Simulation summary

a single In adatom on bare monoclinic ZrO2(-111) was studied in r2SCAN+rVV10, where its dTS(ad–O), shortest, lowest-barrier hop equals 2.43 angstrom, its height above the topmost atom of the clean surface at the saddle point of the lowest-barrier hop equals 1.39 angstrom, its Bader charge at the saddle point of the lowest-barrier hop equals 0.26 e and its unsigned Hirshfeld spin moment of the adatom in the transition state for the easiest hop equals 0.48 μB.